First-principles data

At the LDA level, the Fe_Cu defect (next to 2 Ag, 6 Cu and 4 Sn) in AgCu2Sn [P2_1/m, no. 11] (12.5% Fe-doped) shows a density of states N(E) averaged over approximately EF ± 0.4 eV of 0.412 states/eV per atom, a spin polarization near EF of -30.78 %, a M_tot per cell of 2.163 μ_B and a highest spin moment of any atom of 1.999 μ_B.

According to r²SCAN, Cd3In [Pm-3m, no. 221] has a unit cell dimension a of 4.499 Å, a density of 8.245 g/cc, an average nearest-neighbor distance of 3.181 Å and an average distance from Cd to its 12 nearest neighbors of 3.181 Å.

According to PBE+D3(BJ), the Li_i^{×} defect in NbWS4 [P-6m2, no. 187] (supercell size: 24 atoms) (remark: doubtful) has a density of states N(E) averaged over approximately EF ± 0.4 eV of 0.284 states/eV per atom.

At the LAK level, the Ta_Ti^{×} defect in TiTaSi2 [R-3m, no. 166] (28-atom host supercell, chemical potentials taken from the elemental phases) (remark: doubtful: it includes the strain energy of another functional's geometry) shows a formation energy E_f of 0.81 eV.

According to PBE, the ZrMoN2(11-20) surface [P-6m2, no. 187] (t_film = 4.5 Å) (remark: doubtful: it includes the strain energy of another functional's geometry) has a surface energy γ of 1.86 J/m^2.

At the LDA level, Fe2CoNiB2 [Fmm2, no. 42] shows a density of states N(E) averaged over approximately EF ± 0.2 eV of 1.134 states/eV per atom, a spin polarization near EF of -39.37 % and a highest spin moment of any atom of 1.038 μ_B.

According to PBEsol, the S_Cl defect in a sheet of ZrNCl (substituted fraction x = 1/8) (remark: doubtful) has a workfunction of 7.02 eV.

In experiments on bulk Si3N4 (amorphous), the band gap is 5.0 eV (stoichiometric). At the PBE0@PBE level, the β-Si3N4(0001) surface (t_film = 4.4 Å) shows a calculated electronic band gap of 3.41 eV.

At the PBE level, the Zr4C3N(11-20) surface [R-3m, no. 166] (t_film = 6.6 Å) shows a surface energy γ of 3.01 J/m^2.

According to r²SCAN, the (010) surface of marcasite-type OsP2 [Pnnm] (8.8 Å film) has an electron affinity χ of 5.14 eV.

At the PBE level, Ca2AsCl [P3m1, no. 156] (remark: doubtful) shows a CBM effective mass of 0.32 m_0.

According to optB88-vdW, a 2D form of WReSe4 [Cm, no. 8] (2-layer) has a density of states N(E) averaged over approximately EF ± 0.2 eV of 0.393 states/eV per atom.